First-principles data

Crystal	Space group	System	Method	Remark	Result	experimental value
TaTe3	Cmcm	-	r2SCAN+D4	-	bulk modulus B_0 38 GPa	-
PbBiVO5	No. 12	-	r2SCAN meta-GGA	-	separation between the STH level and the top of the valence band 1.37 eV; E_ST(h⁺) 0.33 eV	-
MnNi2(113) surface	No. 123	-	r2SCAN meta-GGA	-	electron work function 4.67 eV	-
LiZn2GaSe4	No. 121	-	r2SCAN meta-GGA	-	modulus of rigidity (G) 25 GPa; Young's modulus 65 GPa	-
Mg2InSbN4	Pmn21	(110) surface	r2SCAN meta-GGA	-	surface energy γ 1.42 J/m2	-
HoCo2Ge2(001) surface	No. 139	-	RPBE	on the Ho side of (001), next to Ho	RPBE dissociative adsorption energy of H2 (adjacent fragments) -0.22 eV	-
W7Mo24Pt	No. 225	-	r2SCAN meta-GGA	-	magnetization M 0.00 μ_B/atom	-
ilmenite-type CuVO3(0001) surface	No. 148	-	r2SCAN meta-GGA	-	adsorption energy for H2O bound to a cationic metal or metalloid centre -0.68 eV; adsorption energy for NH3 bound to a cationic metal or metalloid centre -1.01 eV; adsorption energy difference (H2O minus NH3) at a metal or metalloid cation site 0.33 eV	-
CaMg3O4	No. 65	-	r2SCAN meta-GGA	-	modulus of rigidity (G) 108 GPa; Young's modulus 262 GPa	-
Rh5Te8	No. 164	-	r2SCAN+rVV10	-	formation energy from the elements -0.43 eV per atom	-
Li3Cu8(1-30) surface	No. 2	-	r2SCAN meta-GGA	-	electron work function 3.75 eV	-
Co2NbGa	No. 123	-	r2SCAN+rVV10	-	modulus of rigidity (G) 83 GPa; Young's modulus 219 GPa	-
Ge3Te2S	No. 156	-	r2SCAN+rVV10	-	magnetization M 0.00 μ_B/atom	-
In3SbS2	No. 9	-	r2SCAN+rVV10	-	formation energy from the elements -0.39 eV per atom	-
Ti2CSb(10-12) surface	No. 194	-	DFT (PBEsol)	-	surface energy γ 1.59 J/m2	-
ZrGe2(021) surface	No. 63	-	RPBE	-	CO adsorption energy (RPBE) -0.793 eV	-
Cd4SeS3	No. 31	-	DD-RSH-CAM with spin-orbit coupling	-	calculated band gap 2.56 eV	-
Cd7Be8SnO16	No. 82	non-spin-polarized	r2SCANh	-	ρ 6.14 g/cm^3	-
GeSi3O8	No. 71	-	an optimally tuned hybrid (PBE-based)	-	tuned short-range Hartree–Fock exchange fraction 33.9 %; spread of the WF selected for tuning 0.81 Å²	-
Fe7NbSe16	No. 148	-	r2SCAN meta-GGA	-	energy of cohesion 3.57 eV per atom	-
LaPt2Ge2(10-2) surface	No. 14	-	r2SCAN meta-GGA	-	electron work function 3.09 eV	-
Mn3Ge5	P-4n2	-	r2SCAN meta-GGA	-	average energy of a set of vacancies 0.69 eV	-
RhAs2	No. 14	-	HSE06 hybrid DFT	-	calculated band gap 0.74 eV	optical gap 1.15 eV (powder, 298 K, diffuse reflectance)
ScMgAl2	P4/mmm	(111) surface	r2SCAN meta-GGA	-	electron work function 3.93 eV	-